Simulation summary

Calculations on the Ba_Hf-Cu_i complex in monoclinic hafnium oxide (P21/c) (charge 0, spin 1/2, about C1 symmetry, nucleus: Cu with 4 O at 1.90 to 1.93 Å and 2 Hf at 2.55 to 2.56 Å, part of the defect and with the most spin) with r2SCAN on HSE06 geometries (remark: not checked against measurements) yield a ⁶³Cu quadrupole coupling constant C_Q of 9.88 MHz.
With PBEsol on HSE06 geometries, we obtain for the Zr_Si-Cu_i complex in low quartz (silica) (charge +2, spin 1/2, about C1 symmetry, nucleus: Cu with 4 O at 1.88 to 2.28 Å, part of the defect and with the most spin) (remark: not checked against measurements; the sign means little, as η is near 1) a ⁶³Cu quadrupole coupling constant C_Q of 51.7 MHz.
Calculations on a Cu_Ga center in gallium phosphide (charge 0, spin 1, about C3v symmetry, nucleus: Cu with 4 P at 2.27 to 2.32 Å, part of the defect and with the most spin) with DD-PBE0 on HSE06 geometries (remark: not checked against measurements; sensitive to the k-mesh; rough, as it's sensitive to the k-mesh) yield a ⁶³Cu quadrupole coupling constant C_Q of 41.3 MHz.
Calculations on a Cu_Ge center in germanium (at the measured lattice, charge -1, spin 1, about C3v symmetry, nucleus: Cu with 4 Ge at 2.31 to 2.35 Å, part of the defect and with the most spin) with PBEsol on HSE06 geometries (remark: not checked against measurements; the ground state is unsure; probably depends on the cell's size; sensitive to the k-mesh; rough, as it's sensitive to the k-mesh) yield a ⁶³Cu quadrupole coupling constant C_Q of 18.5 MHz.